At the r2SCAN with HSE06 band edges level, WSi2 on F-terminated diamond(110) (remark: this method failed its lab check) shows a Schottky barrier to the conduction band of 1.51 eV and a Schottky barrier to the valence band of 3.78 eV.
At the r2SCAN+rVV10 level, F-43m gallium nitride (100) on a Fm-3m scandium nitride (100) substrate shows a work of separation W_sep of 2.11 J m-2, a shortest interatomic distance across the interface of 1.93 Å and a dipole-induced potential shift at the interface of 0.56 eV.
At the a dielectric-dependent hybrid + spin-orbit coupling level, the potassium tantalate/calcium hafnate heterojunction on a (001) CaHfO3 substrate shows a valence band lineup (KTaO3 measured from CaHfO3) of 0.258 eV, a calculated energy gap of KTaO3 of 3.776 eV and a calculated energy gap of CaHfO3 of 6.698 eV.
At the r2SCAN with HSE06 band edges level, nickel/aluminum nitride (0001) (remark: this method failed its lab check) shows a Schottky barrier to the conduction band of 3.09 eV and a Schottky barrier to the valence band of 2.51 eV.
According to r2SCAN+rVV10, P212121 silver metagermanate (001) on a P21/m titanium trisulfide (10-1) substrate has a work of separation W_sep of 0.93 J m-2, a shortest interatomic distance across the interface of 1.91 Å and a dipole-induced potential shift at the interface of 0.80 eV.
According to r2SCAN+rVV10, Pm-3m HoMg(100) on I41/a BaWO4(001) (remark: this method failed a lab check: work of separation) has a work of separation W_sep of 1.60 J m-2.
At the r2SCAN+rVV10 with HSE06 band edges level, 1L phosphorene/tungsten disilicide (110) (remark: this method failed a lab check: a barrier's change between two contacts, against spectra) shows a Schottky barrier to the conduction band of 0.497 eV and a Schottky barrier to the valence band of 1.02 eV.
According to HSE06 + spin-orbit coupling, the In0.125Al0.875As0.8125P0.1875/AlP0.625As0.375 heterojunction on a (001) GaAs substrate has a conduction band lineup (AlP0.625As0.375 measured from In0.125Al0.875As0.8125P0.1875) of -0.270 eV, a valence band lineup (In0.125Al0.875As0.8125P0.1875 measured from AlP0.625As0.375) of 0.240 eV, a calculated energy gap of In0.125Al0.875As0.8125P0.1875 of 1.926 eV and a calculated energy gap of AlP0.625As0.375 of 1.895 eV.
According to r2SCAN+rVV10, Fm-3m ScAs(100) on I4/mmm MoSi2(001) has a work of separation W_sep of 1.46 J m-2, a shortest interatomic distance across the interface of 2.39 Å and a CPD of -0.26 eV.
At the dielectric-dependent PBE0 level, an a-ZnO0.73N0.18/4H-SiC stack (remark: a learned potential made the glass) shows a calculated insulator band gap of 2.158 eV.
At the r2SCAN level, crystalline MoWC2 in contact with a-HfO2, with 2 O/nm² at the interface (remark: a learned potential made the glass; this method failed its lab check) shows an eWF of 4.984 eV.
According to r2SCAN+rVV10, aluminum(001)/sodium chloride (001) (remark: this method failed a lab check: a work of adhesion's change between two substrates) has a work of separation W_sep of 0.23 J m-2, a work of adhesion (limited to the metal's work of cohesion) of 0.23 J m-2 and an equilibrium contact angle of 144 °. In the lab, Al on NaCl shows a work of adhesion of 0.334 J/m².
At the HSE06 with r2SCAN's spin-orbit shift level, monolayer tungsten sulfoselenide stacked on monolayer molybdenum disulfide shows a calculated energy gap of MoS2 of 2.074 eV and a calculated energy gap of WSeS of 1.904 eV.
At the r2SCAN+rVV10 level, Ia-3 Gd2O3(110) on Fm-3m Li2Se(110) shows a work of separation W_sep of 1.09 J m-2, a shortest interatomic distance across the interface of 1.80 Å and a dipole-induced potential shift at the interface of -1.90 eV.
According to r2SCAN+rVV10, Fm-3m platinum(100) on a P-1 HZO(101) [baddeleyite (-101)] substrate has a shortest interatomic distance across the interface of 1.97 Å and a dipole-induced potential shift at the interface of 0.87 eV.
At the HSE06 + spin-orbit coupling level, the Ga0.6875In0.3125As/InP0.3125As0.6875 heterojunction on a (110) GaAs0.4375Sb0.5625 substrate shows a conduction band lineup (InP0.3125As0.6875 measured from Ga0.6875In0.3125As) of 0.124 eV, a valence band lineup (Ga0.6875In0.3125As measured from InP0.3125As0.6875) of 0.065 eV, a calculated energy gap of Ga0.6875In0.3125As of 0.468 eV and a calculated energy gap of InP0.3125As0.6875 of 0.656 eV.
At the r2SCAN+rVV10 level, F-43m beryllium sulfide (110) on a F-43m indium arsenide (110) substrate shows a work of separation W_sep of 0.27 J m-2, a shortest interatomic distance across the interface of 2.38 Å and a dipole-induced potential shift at the interface of 0.46 eV.
At the r2SCAN with HSE06 band edges level, NbPtSi/SiGe(001) (remark: this method failed its lab check) shows a Schottky barrier to the conduction band of 0.79 eV and a Schottky barrier to the valence band of 0.24 eV.
At the r2SCAN level, titanium phosphide/4H-SiC(000-1) shows an interfacial energy γ of 2.25 J m-2.
According to r2SCAN+rVV10, Pm-3n Nb3Pt(111) on a R-3m bismuth selenide (0001) substrate has a shortest interatomic distance across the interface of 2.59 Å and a dipole-induced potential shift at the interface of -1.78 eV.
At the r2SCAN+rVV10 level, I-42d zinc silicon arsenide (110) on a Pnma antimony trisulfide (100) substrate shows a work of separation W_sep of 0.40 J m-2, a shortest interatomic distance across the interface of 2.17 Å and a dipole-induced potential shift at the interface of 0.43 eV.
According to r2SCAN+rVV10 with HSE06 band edges, ZrSeS on Mo0.25W0.75Se2 has a conduction band lineup (ZrSeS measured from Mo0.25W0.75Se2) of -1.216 eV.
At the r2SCAN+rVV10 level, calcium(111)/diamond-structured carbon(110) shows an interface distance d_int of 1.79 Å.
At the r2SCAN+rVV10 level, I41/amd ZrSiO4(110) on Im-3m Mo(110) (remark: an idealized interface; this method failed its lab check) shows a relaxed-ion A/C of the interface of 0.1 m²/F and an extra SiO₂-equivalent thickness with electronic and lattice screening of 0.0 Å.
At the r2SCAN+rVV10 with HSE06 band edges level, P63/mmc lithium peroxide (10-12) with a P42/mnm cobalt(II) fluoride (100) overlayer shows a valence band lineup (CoF2 measured from LiO) of 0.18 eV and a conduction band lineup (CoF2 measured from LiO) of 0.79 eV.
At the r2SCAN+rVV10 with HSE06 band edges level, R-3m BaNiF6(11-20) on P63/mmc GaS(0001) shows a valence band lineup (BaNiF6 measured from GaS) of -3.39 eV and a conduction band lineup (BaNiF6 measured from GaS) of -1.69 eV.
At the r2SCAN+rVV10 level, R-3m PdCoO2(01-12) on C2/m SrBi2O4(100) (remark: this method failed a lab check: work of separation) shows a work of separation W_sep of 0.74 J m-2.
At the r2SCAN+rVV10 level, zinc(0001)/lanthanum aluminate (10−10) shows an interface distance d_int of 2.44 Å.
At the r2SCAN+rVV10 level, palladium(001)/osmium dioxide (110) shows a work of separation W_sep of 2.11 J m-2, a work of adhesion (limited to the metal's work of cohesion) of 2.11 J m-2, an equilibrium contact angle of 90 ° and an interface distance d_int of 1.53 Å.
At the r2SCAN level, CoTc on amorphous HfSiO4 (remark: a learned potential made the glass; this method failed a lab check: effective work function on HfO₂) shows an eWF of 4.462 eV.
According to r2SCAN+rVV10, Fm-3m zirconia(111) on a P63/mmc tungsten disulfide (0001) substrate has a work of separation W_sep of 0.36 J m-2, a shortest interatomic distance across the interface of 3.06 Å and a dipole-induced potential shift at the interface of 0.07 eV.
According to r2SCAN+rVV10 with HSE06 band edges, C2/m aluminum niobate (001) with a F-43m aluminum phosphide (100) overlayer has a valence band lineup (AlP measured from AlNbO4) of 3.61 eV and a conduction band lineup (AlP measured from AlNbO4) of 0.76 eV.